formula	symmetry	system	method	result
tetragonal CaPd₂GaGe	#129	neutral native gallium interstitial, 30-atom supercell	GGA-PBEsol	density of states within about 0.4 eV of the Fermi energy 0.485 states/eV per atom
monoclinic Hf₂Ta₃Ge₄	#14	antimony incorporated on the germanium sublattice (next to 1 Ge, 4 Hf and 4 Ta), 1-in-16 replacement	r²SCAN	density of states within about 0.4 eV of the Fermi energy 0.373 states/eV per atom
rhombohedral La₆Ir₂PtNi	#146	neutral interstitial hydrogen, 30-atom supercell	optB88-vdW	density of states within about 0.4 eV of the Fermi energy 0.776 states/eV per atom
trigonal Co₆CuAu₁₁In₁₂	#157	-	HISS	density of states within about 0.4 eV of the Fermi energy 0.216 states/eV per atom; largest on-site spin moment 1.994 μ_B
trigonal LiCaInF₆	#143	-	GGA-PBEsol	cell volume per atom 10.9 Å³/atom
Sc5PSe4	I4/m	I substituting for Se, 1 in 12	HISS	density of states within about 0.4 eV of the Fermi energy 0.313 states/eV per atom
tetragonal SrGaAlSe₄	#125	(100) surface plane, 15.3 Å slab	HSE	ionisation energy 6.70 eV
triclinic ordered In₀.₃₇₅Ga₀.₆₂₅P₀.₂₅As₀.₇₅	#1	zinc incorporated on the indium sublattice (site 3 of 3), 1-in-6 replacement	GGA-PBEsol	energy of substitution 0.23 eV